formula  symmetry  system  functional  remark  formation energy [eV]
Mo3Se2S4  -  neutral S-on-Se antisite defect in a sheet, 36-atom cell, chemical potentials of the pure elements  vdW-DF2  doubtful: it includes the strain energy of another functional's geometry  -0.84
Cd2Al3CrS8  R-3m  neutral S vacancy (next to 3 Al and 1 Cd), 28-atom cell, from the pure elements  r2SCAN+rVV10  doubtful: it includes the strain energy of another functional's geometry  3.55
Nb3Ag  P2/m  neutral Ag vacancy, niobium-rich, 32 atoms/cell  PET-OMAD-S (machine-learned potential)  -  2.29
spinel CoCr2O4  Fd-3m  neutral Cr vacancy, 28-atom cell, chemical potentials of the pure elements  GGA-PBEsol  -  2.05